Calculated properties

* antipolar orthorhombic (Pbca) HfO2 with Y on 6.25% of the cation sites and V on 6.25% of the cation sites, stress-free, one quasi-random Hf28Y2V2O64 cell: HSE06 on r2SCAN+rVV10 geometries (remark: not checked against measurements) ΔE relative to the polar Pca2_1 phase 11.9 meV per formula unit
* monoclinic Hf0.5Zr0.5O2, space group P21/c, doped with praseodymium (6.25% of cation sites) and containing 1.56% compensating oxygen vacancies, relaxed lattice parameters and positions (zero stress), one Hf15Zr15Pr2O63 SQS, no configurational averaging: DFT-LDA (remark: not checked against measurements) ΔE relative to the polar Pca2_1 phase -19.0 meV per formula unit
* antipolar o-Hf0.75Zr0.25O2 (Pbca) with 3.12% Ba cation substitution compensated by 1.56% vacancies on the O sublattice, relaxed lattice parameters and positions (zero stress), one Hf23Zr8BaO63 SQS, no configurational averaging: GGA-PBEsol (remark: not checked against measurements) ΔE relative to the polar Pca2_1 phase -16.9 meV per formula unit
* nonpolar orthorhombic Pbcn polymorph of HfO2 at an Eu cation fraction of 6.25% and a compensating O-vacancy site fraction of 1.56%, relaxed lattice parameters and positions (zero stress), one Hf30Eu2O63 SQS, no configurational averaging: GGA-PBEsol (remark: not checked against measurements) ΔE relative to the polar Pca2_1 phase 82.0 meV per formula unit
* tetragonal (P42/nmc) Hf0.5Zr0.5O2 with Mg on 6.25% of the cation sites and W on 6.25% of the cation sites, stress-free, one quasi-random Hf14Zr14Mg2W2O64 cell: GGA-PBEsol (remark: the same calculation in r2SCAN+rVV10 missed its lab check; the tetragonal cell is distorted, and is tetragonal only on average) ΔE relative to the polar Pca2_1 phase 25.3 meV per formula unit
* Al:ZrO2 in the antipolar Pbca phase with 6.25% cation-site substitution and compensating vacancies on 1.56% of the O sublattice, dopants filling adjacent polar-phase (010) cation planes in turn, fully relaxed Zr30Al2O63 supercell: DFT-LDA (remark: not checked against measurements) ΔE relative to the polar Pca2_1 phase -1.8 meV per formula unit
* Ti-doped monoclinic Hf0.75Zr0.25O2 (P21/c) with 3.12% of cation sites substituted, relaxed lattice parameters and positions (zero stress), one Hf23Zr8TiO64 SQS, no configurational averaging: HSE06 on r2SCAN+rVV10 geometries (remark: not checked against measurements) ΔE relative to the polar Pca2_1 phase -69.4 meV per formula unit
* ZrO2 in the centrosymmetric orthorhombic Pbcn structure with yttrium substituting for 6.25% of the cations and chlorine for 3.12% of the anions, relaxed lattice parameters and positions (zero stress), one Zr30Y2O62Cl2 SQS, no configurational averaging: r²SCAN (remark: not checked against measurements) ΔE relative to the polar Pca2_1 phase 44.8 meV per formula unit
* Ba-Ta co-doped Pbcn Hf0.5Zr0.5O2 (3.12 cat.% Ba, 6.25 cat.% Ta), relaxed lattice parameters and positions (zero stress), one Zr15Hf14Ta2BaO64 SQS, no configurational averaging: r2SCAN+rVV10 (remark: not checked against measurements) ΔE relative to the polar Pca2_1 phase 68.1 meV per formula unit
* tetragonal (P42/nmc) Hf0.5Zr0.5O2 with K on 6.25% of the cation sites and compensating vacancies on 4.69% of the O sites, stress-free, one quasi-random Hf15Zr15K2O61 cell: DFT-LDA (remark: the same calculation in r2SCAN+rVV10 missed its lab check; a more distorted form of the stress-free polar phase is lower; the tetragonal cell is distorted, and is tetragonal only on average) ΔE relative to the polar Pca2_1 phase -63.8 meV per formula unit
* magnesium and tungsten co-doped ZrO2, antipolar orthorhombic phase (Pbca), at 6.25% and 6.25% of cation sites, respectively, relaxed lattice parameters and positions (zero stress), one Zr28Mg2W2O64 SQS, no configurational averaging: GGA-PBEsol (remark: not checked against measurements) ΔE relative to the polar Pca2_1 phase -6.0 meV per formula unit
* antipolar orthorhombic (Pbca) Hf0.5Zr0.5O2 with Sc on 6.25% of the cation sites and H on 3.12% of the anion sites, stress-free, one quasi-random Hf15Zr15Sc2O62H2 cell: r²SCAN (remark: not checked against measurements) ΔE relative to the polar Pca2_1 phase -9.2 meV per formula unit
* antipolar orthorhombic (Pbca) ZrO2 with Y on 6.25% of the cation sites and H on 3.12% of the anion sites, stress-free, one quasi-random Zr30Y2O62H2 cell: DFT-LDA (remark: not checked against measurements) ΔE relative to the polar Pca2_1 phase -9.8 meV per formula unit
* antipolar o-Hf0.5Zr0.5O2 (Pbca) with 18.8% Tb cation substitution compensated by 4.69% vacancies on the O sublattice, relaxed lattice parameters and positions (zero stress), one Hf13Zr13Tb6O61 SQS, no configurational averaging: r²SCAN (remark: not checked against measurements; the polar phase is strongly distorted; a more distorted form of the stress-free polar phase is lower; the antipolar phase is strongly distorted; a more distorted form of the stress-free antipolar phase is lower) ΔE relative to the polar Pca2_1 phase -14.9 meV per formula unit
* Ca-Ta co-doped Pbcn HfO2 (6.25 cat.% Ca, 12.5 cat.% Ta), relaxed lattice parameters and positions (zero stress), one Hf26Ta4Ca2O64 SQS, no configurational averaging: GGA-PBEsol (remark: not checked against measurements) ΔE relative to the polar Pca2_1 phase 44.6 meV per formula unit
* charge-compensated Sc-doped tetragonal Hf0.75Zr0.25O2 (P42/nmc) with Sc on 12.5% of cation sites and vacancies on 3.12% of O sites, relaxed lattice parameters and positions (zero stress), one Hf21Zr7Sc4O62 SQS, no configurational averaging: DFT-LDA (remark: the same calculation in r2SCAN+rVV10 missed its lab check) ΔE relative to the polar Pca2_1 phase -2.1 meV per formula unit
* m-HfO2 (space group P21/c) with substitutional Al at 3.12% of cation sites and H at 1.56% of anion sites, relaxed lattice parameters and positions (zero stress), one Hf31AlO63H SQS, no configurational averaging: HSE06 on r2SCAN+rVV10 geometries (remark: not checked against measurements) ΔE relative to the polar Pca2_1 phase -66.7 meV per formula unit
* antipolar orthorhombic (Pbca) HfO2 with Sc on 3.12% of the cation sites and V on 3.12% of the cation sites, stress-free, one quasi-random Hf30ScVO64 cell: r²SCAN (remark: not checked against measurements) ΔE relative to the polar Pca2_1 phase -7.8 meV per formula unit
* Mg+W co-substituted Hf0.5Zr0.5O2 with the tetragonal P42/nmc structure (cation-site fractions: 3.12% Mg, 3.12% W), relaxed lattice parameters and positions (zero stress), one Hf15Zr15MgWO64 SQS, no configurational averaging: DFT-LDA (remark: the same calculation in r2SCAN+rVV10 missed its lab check) ΔE relative to the polar Pca2_1 phase 31.0 meV per formula unit
* antipolar orthorhombic Hf0.5Zr0.5O2 (Pbca) with 3.12% of the cations replaced by Sc and 1.56% of the anions by H, relaxed lattice parameters and positions (zero stress), one Zr16Hf15ScO63H SQS, no configurational averaging: r2SCAN+rVV10 (remark: not checked against measurements) ΔE relative to the polar Pca2_1 phase -13.2 meV per formula unit
* La+V co-substituted ZrO2 with the tetragonal P42/nmc structure (cation-site fractions: 3.12% La, 3.12% V), relaxed lattice parameters and positions (zero stress), one Zr30LaVO64 SQS, no configurational averaging: r²SCAN (remark: the same calculation in r2SCAN+rVV10 missed its lab check) ΔE relative to the polar Pca2_1 phase -4.5 meV per formula unit
* cation–anion co-doped tetragonal ZrO2 (P42/nmc) with Al on 3.12% of cation sites and Cl on 1.56% of anion sites, relaxed lattice parameters and positions (zero stress), one Zr31AlO63Cl SQS, no configurational averaging: r²SCAN (remark: the same calculation in r2SCAN+rVV10 missed its lab check) ΔE relative to the polar Pca2_1 phase 22.2 meV per formula unit
* antipolar o-Hf0.75Zr0.25O2 (Pbca) with 6.25% Sr cation substitution compensated by 3.12% vacancies on the O sublattice, relaxed lattice parameters and positions (zero stress), one Hf23Zr7Sr2O62 SQS, no configurational averaging: HSE06 on r2SCAN+rVV10 geometries (remark: not checked against measurements) ΔE relative to the polar Pca2_1 phase -20.2 meV per formula unit
* P21/c monoclinic phase of ZrO2 with Mg dopants on 6.25% of cation sites and Ta co-dopants on 12.5%, relaxed lattice parameters and positions (zero stress), one Zr26Ta4Mg2O64 SQS, no configurational averaging: r²SCAN (remark: not checked against measurements) ΔE relative to the polar Pca2_1 phase -60.2 meV per formula unit
* strontium and tantalum co-doped ZrO2, antipolar orthorhombic phase (Pbca), at 6.25% and 12.5% of cation sites, respectively, relaxed lattice parameters and positions (zero stress), one Zr26Ta4Sr2O64 SQS, no configurational averaging: r²SCAN (remark: not checked against measurements) ΔE relative to the polar Pca2_1 phase -5.2 meV per formula unit
* P21/c monoclinic phase of ZrO2 with Ca dopants on 6.25% of cation sites and Ta co-dopants on 12.5%, relaxed lattice parameters and positions (zero stress), one Zr26Ta4Ca2O64 SQS, no configurational averaging: r2SCAN+rVV10 (remark: not checked against measurements) ΔE relative to the polar Pca2_1 phase -46.5 meV per formula unit
* m-HfO2 (space group P21/c) with substitutional Sc at 6.25% of cation sites and H at 3.12% of anion sites, relaxed lattice parameters and positions (zero stress), one Hf30Sc2O62H2 SQS, no configurational averaging: r²SCAN (remark: not checked against measurements) ΔE relative to the polar Pca2_1 phase -66.4 meV per formula unit
* antipolar o-HfO2 (Pbca) with 6.25% Tm cation substitution compensated by 1.56% vacancies on the O sublattice, relaxed lattice parameters and positions (zero stress), one Hf30Tm2O63 SQS, no configurational averaging: r²SCAN (remark: not checked against measurements) ΔE relative to the polar Pca2_1 phase -12.3 meV per formula unit
* monoclinic (P21/c) HfO2 with Sc on 12.5% of the cation sites and Mo on 6.25% of the cation sites, stress-free, one quasi-random Hf26Sc4Mo2O64 cell: GGA-PBEsol (remark: not checked against measurements) ΔE relative to the polar Pca2_1 phase -64.0 meV per formula unit
* antipolar orthorhombic (Pbca) HfO2 with N on 1.56% of the anion sites and H on 1.56% of the anion sites, stress-free, Hf32O62NH cell: r2SCAN+rVV10 (remark: not checked against measurements) ΔE relative to the polar Pca2_1 phase -18.3 meV per formula unit
* tetragonal (P42/nmc) ZrO2 with Tb on 18.8% of the cation sites and compensating vacancies on 4.69% of the O sites, stress-free, one quasi-random Zr26Tb6O61 cell: r²SCAN (remark: the same calculation in r2SCAN+rVV10 missed its lab check; the polar phase is strongly distorted; a more distorted form of the stress-free polar phase is lower; the tetragonal cell has distorted in this method; nearer to cubic than to tetragonal) ΔE relative to the polar Pca2_1 phase -66.8 meV per formula unit
* P21/c monoclinic phase of HfO2 with Sr dopants on 3.12% of cation sites and Mo co-dopants on 3.12%, relaxed lattice parameters and positions (zero stress), one Hf30SrMoO64 SQS, no configurational averaging: GGA-PBEsol (remark: not checked against measurements) ΔE relative to the polar Pca2_1 phase -50.3 meV per formula unit